Within DFT-HSE06, thulium-doped Hf0.5Zr0.5O2 in the polar Pca2_1 phase, Tm on 6.25% of cation sites with compensating V_O on 1.56% of O sites (fully relaxed (zero stress), one Hf15Zr15Tm2O63 SQS realization, single ferroelectric domain, Voigt axes 1 ∥ long lattice vector and 3 ∥ P counted from fluorite) (remark: not checked against measurements) is found to have an elastic constant C11 of 352 GPa, an elastic constant C22 of 397 GPa, an elastic constant C33 of 396 GPa, an elastic constant C23 of 130 GPa, an elastic constant C13 of 105 GPa and an elastic constant C12 of 138 GPa.